Simulation summary

| Formula | Space group | System | measured | Theory | Remark | Mean electron mass [electron masses] |
|---|---|---|---|---|---|---|
| orthorhombic hafnium oxide | Pbcn, orthorhombic | -0.75% strain applied along the [001] axis | - | r2SCAN | - | 1.00 |
| tetragonal Be4ZnTe5 | I-4m2, tetragonal | - | - | HSE06 | - | 0.38 |
| monoclinic C3ClN | P21/m, monoclinic | 3 GPa | - | HLE16 | - | 1.68 |
| rhombohedral Pb4SrTe5 | R-3m, rhombohedral | - | - | r2SCAN | - | 0.20 |
| monoclinic Pb5CdSe6 | C2/m, monoclinic | - | - | EV93 | doubtful | 0.25 |
| trigonal GeSi5 | P-3m1, trigonal | uniaxial ε_[0001] = +2%, ε⊥ = 0 | - | r2SCAN | - | 0.27 |
| rhombohedral Al2SnI6 | R3, rhombohedral | - | - | SCAN+rVV10 | - | 1.38 |
| orthorhombic AgNa2AsS4 | Pmn21, orthorhombic | - | - | TASK | - | 1.55 |
| hexagonal RbScS2 | P63/mmc, hexagonal | - | - | r2SCAN | - | 0.71 |
| Ga4AlPN6 | R3 | on the lattice of Ga4AlBN6 | - | HLE17 | - | 0.93 |
| tetragonal BeCu2HfTe4 | I-4, tetragonal | - | - | HLE16 | - | 0.82 |
| monoclinic double perovskite strontium yttrium niobate | - | 8 GPa | - | r2SCAN | - | 0.84 |
| monoclinic niobium pentoxide | C2/m, monoclinic | - | Nb2O5 (phase not stated): electron mass = 3 m_e (density-of-states) | rSCAN | doubtful: a label or description may not fit the structure that was computed | 0.75 |
| chalcopyrite magnesium silicon phosphide | - | +0.5% strain applied along the [100] axis | - | PBEsol | - | 0.35 |
| tetragonal Ba2PbMoO6 | I4/m, tetragonal | - | - | r2SCAN | doubtful | 2.16 |
| orthorhombic ordered Mg0.4Zn0.6O | Imm2, orthorhombic | - | - | revTPSS | - | 0.23 |